DFT results

Calculations on a regular In-O bond near the boundary between an amorphous SiO₂ layer and its amorphous InGaZnO₄ underlayer (model 2) (0.2 Å into the amorphous SiO2 from interface 2, total charge 0, reaction: In-O + H2O → In-OH + H-O) with DFT (r2SCAN) (remark: one path at one site in one model; the bonds that change differ from those named; not checked against measurements) yield an energy of the transition state relative to the neutral site alone and H2O in the gas of 0.76 eV and an energy of the final state relative to the neutral site alone and H2O in the gas of 0.24 eV. With DFT (r2SCAN), we obtain for a regular In-O bond near the interface between a-Al₂O₃ and the bixbyite-structure In₂O₃(001) beneath it (0.6 Å into the bixbyite In2O3 from interface 2, total charge 0, reaction: In-O + H2O → In-OH + H-O) (remark: one path at one site in one model; not checked against measurements) an energy of the transition state relative to the neutral site alone and H2O in the gas of 1.11 eV and an energy of the final state relative to the neutral site alone and H2O in the gas of 0.84 eV. Calculations on a regular Si-N bond near the interface of nitrided SiO2 on 4H-SiC(11-20) (0.8 Å into the 4H-SiC from interface 1, total charge 0, reaction: among the atoms of Si-N + H2O, a step that breaks Si-O and O-H and forms Si-O, Si-O and N-H) with hybrid DFT (HSE06) (remark: one path at one site in one model; a more direct path may be much lower; not checked against measurements) yield an energy of the transition state relative to the neutral site alone and H2O in the gas of 2.14 eV. With r²SCAN+rVV10, we obtain for a regular Si-O bond near the interface of SiO2 on the polar faces of GaN (1.3 Å into the amorphous SiO2 from interface 1, the Ga face, (0001), of GaN against SiO2, total charge 0, reaction: Si-O + H2O → Si-OH + H-O) (remark: one path at one site in one model; an end point may not be fully relaxed; more than one step, with one saddle converged; not checked against measurements) an energy of the transition state relative to the neutral site alone and H2O in the gas of 0.56 eV.